Compound	Case	Theory	Remark	Pd 3d5/2 BE (vs. EF, one-point calibration to experiment) [eV]	Binding energy offset of the palladium 3d5/2 photoemission peak from the substrate's own peak [eV]
bare Pd(111)	surface Pd atom (bonded to 9 Pd, and to Zn of the adsorbate; level with the adsorbate-free surface's top heavy atom; one of 3 alike) beside the adsorbed product of the step ZnEt2 → ZnEt* + Et*, coverage 0.95 per nm²	RPBE ΔSCF on r2SCAN+rVV10 geometries	its lab check passed, but had no case like this; the product may have lower forms	335.08	0.00